DFT results

At the PBEsol level, a neutral He interstitial in Ba2CuZn3Sn4 (P-4m2) (30-atom cell, from the pure elements) shows an energy of formation of 1.27 eV.
According to r2SCAN, a neutral Cu interstitial in In8P3As4Sb (R3m) (48-atom cell, from the pure elements) has an energy of formation of 1.73 eV.
According to BLYP, the point defect V_Te^× (site 4 of 4) in AuGaTe2 (#1) (32-atom supercell, elemental reference states) (remark: doubtful: it includes the strain energy of another functional's geometry) has an energy of formation of 0.47 eV.
According to PBEsol, the point defect V_O^× (next to 2 Bi) in Ba4ScBi3O12 (#229) (40-atom supercell, elemental reference states) has an energy of formation of 1.68 eV.
According to LDA, the point defect Sc_i^× in Sc6PtBi2 (#157) (27-atom supercell, elemental reference states) (remark: doubtful: it includes the strain energy of another functional's geometry) has an energy of formation of 1.47 eV.
According to PBEsol, the point defect V_Sr^× in Sr2CrTaO6 (#87) (30-atom supercell, elemental reference states) (remark: not the ground state) has an energy of formation of 5.73 eV.
According to PET-OMat-S (machine-learned potential), the point defect V_Si^× (site 1 of 2) in WTi2Si2C5 (#160) (40-atom supercell, elemental reference states) has an energy of formation of 5.81 eV.
According to PBEsol, the point defect Li_i^× in TiSiC2 (#115) (32-atom supercell, elemental reference states) has an energy of formation of 0.20 eV.